DFT results

formula & symmetry & case & functional & result \\
\hline
tetragonal CaPt$_2$ZnGa & P4/nmm & - & r²SCAN-L & volume 18.7 Å³ per atom \\
hexagonal CoPtCu$_6$ & P$\bar{6}$m2 & cell parameters taken from CoPtNi$_6$ & PET-OMat-S (machine-learned potential) & bulk modulus 220 GPa \\
orthorhombic Co$_2$Ni$_2$Cu$_3$ & Imm2 & 16 GPa & vdW-DF2 & calculated band gap 0.00 eV \\
monoclinic Ga$_2$Al$_8$P$_4$Sb$_5$As & C2 & (001) in-plane biaxial strain of +2% & hybrid DFT (HSE06) & longest distance from Ga to its first shell of neighbours 2.628 Å; strain normal to the (001) plane -1.889 % \\